Calculated properties

Within r2SCAN with HSE06 band edges, the In_Ag defect in Ag2 Al1 In1 O4 (P-3m1) (remark: further charges may be stable) is found to have a full width at half maximum of the emission band at 300 K for electron capture at charge +2 of 0.38 eV.